Calculated properties

| crystal | case | theory | remark | result |
|---|---|---|---|---|
| clean (0001) surface of ruthenium | reaction HfCp(NMe2)3 → C11H22HfN3* + H* (by C-H scission; HfCp(NMe2)3 = (cyclopentadienyl)tris(dimethylamido)hafnium) at a full inhibitor layer of butyltrihydroxysilane (bound by Si(nBu)(OH)3 → SiC4H11O3* + ½ H2; 5.1 per nm²), cell footprint 1.57 nm², gas pressure set to 10 Pa | transition-state theory on optB88-vdW//r2SCAN+rVV10 | not checked against measurements; from a constrained structure, not a true saddle; with estimated vibrations | base-10 logarithm of the unimolecular rate constant from the adsorbed state in s⁻¹ at 250 °C -57.0 |
| hydroxylated monoclinic HfO2(-111), with 2.3 terminal OH and 2.3 bridging OH per nm² | reaction Mo(CO)6 → MoC6O6* (in which the surface's O-H bond parts), 1.31 nm² cell | r2SCAN+rVV10 | - | Bader net atomic charge of the reacting O at the saddle point -1.24 e; Bader net atomic charge of the reacting H at the saddle point 0.65 e; Bader net atomic charge of the reacting C at the saddle point 1.00 e |
| a-SiO2 (4.1 OH/nm²) | reaction O-H* + CoCp(CO)2 → O-Co(CO)2* + CpH (CoCp(CO)2 = dicarbonyl(cyclopentadienyl)cobalt) at a full inhibitor layer of acetic acid (bound by AcOH + OH* → C2H3O2* + H2O; 3.4 per nm²), less one molecule per cell,, cell footprint 1.45 nm², gas pressure set to 10 Pa | transition-state theory on HSE06-D3(BJ)//r2SCAN+rVV10 | not checked against measurements; one patch of a glass that a learned potential made; the slab has a lower form; with estimated vibrations | base-10 logarithm of the unimolecular rate constant from the adsorbed state in s⁻¹ at 250 °C -8.7 |
| Ru(0001), with a full layer of H in fcc hollows versus amorphous SiO2 with 4.1 OH per nm² | initial uptake of methoxo(methyl)bis(methylcyclopentadienyl)hafnium with no inhibitor, precursor at 10 Pa | transition-state theory on r2SCAN+rVV10 (no better than guessing on published processes) | this method missed its lab check on sticking probabilities; first steps on ideal surfaces, not a film's selectivity; one patch of a glass that a learned potential made; the limits are for a further step that takes 1 s or no time; the reference surface relaxed to a lower form; the slab has a lower form; this approach missed its lab check on selectivity; uptake on H-covered Ru may be too high | lower limit of log10 of the uptake rate on H-covered Ru over that on SiO2 at 150 °C -13.9; lower limit of log10 of the uptake rate on H-covered Ru over that on SiO2 at 250 °C -11.6; lower limit of log10 of the uptake rate on H-covered Ru over that on SiO2 at 350 °C -9.5; upper limit of the decadic logarithm of the H-covered Ru/SiO2 uptake rate ratio at 150 °C -5.8; upper limit of the decadic logarithm of the H-covered Ru/SiO2 uptake rate ratio at 250 °C -5.0; upper limit of the decadic logarithm of the H-covered Ru/SiO2 uptake rate ratio at 350 °C -4.0 |
| bare Cu(100) | reaction HfCl4 → HfCl3* + Cl* at a full inhibitor layer of (dimethylamino)trimethylsilane (bound by SiMe3(NMe2) → SiC5H14N* + ½ H2; 2.0 per nm²), 1.01 nm² cell, gas at 10 Pa | transition-state theory on optB88-vdW//r2SCAN+rVV10 | not checked against measurements; from a constrained structure, not a true saddle; the inhibitors move aside, over an unknown barrier; the top may be a constrained point on the way into the layer; with estimated vibrations | log10 of the backward rate constant (s⁻¹) at 250 °C 2.9; log₁₀ of the forward reaction rate per surface site (s⁻¹) at 250 °C, back reaction ignored -1.7 |
| a-Al2O3 (7.2 OH/nm²) | reaction Mo(CO)6 → Mo(CO)5* + CO at a full inhibitor layer of octylphosphonic acid (bound by OctPO3H2 → OctPO3H2*; 4.5 per nm²), cell footprint 1.11 nm², gas pressure set to 10 Pa | transition-state theory on ωB97M-V//r2SCAN+rVV10 | not checked against measurements; a structure isn't fully relaxed; from a constrained structure, not a true saddle; one patch of a glass that a learned potential made; the reference layer relaxed to a lower form; the slab has a lower form; with estimated vibrations | base-10 logarithm of the unimolecular rate constant from the adsorbed state in s⁻¹ at 250 °C -52.0 |
| 4H-SiC(0001) with 1 ML of OH (one atop each surface Si) | reaction O-H* + Mo(PhEt)2 → O-Mo(PhEt)(PhEt·H)* (Mo(PhEt)2 = bis(ethylbenzene)molybdenum), 0.98 nm² supercell | r2SCAN+rVV10 | not checked against measurements; on the hexagonally stacked one of this polytype's two terraces; the path runs on past a lower product | reaction energy before product desorption, relative to the separated reactants 1.24 eV |
| hydroxylated monoclinic ZrO2(-111), with 4.5 bridging OH per nm², carrying the product of Ru(acac)2(CO)2 → Ru(acac)(CO)2* + acac* | reaction Ru(acac)(CO)2* + H2 → RuH(CO)2* + Hacac, 1.33 nm² supercell | HSE06-D3(BJ)//r2SCAN+rVV10 | not checked against measurements; a higher saddle may lie on the way; the precursor's own reaction is doubtful | activation energy Ea referenced to the adsorbed state 1.25 eV; ΔETS (vs. separated reactants) 1.13 eV |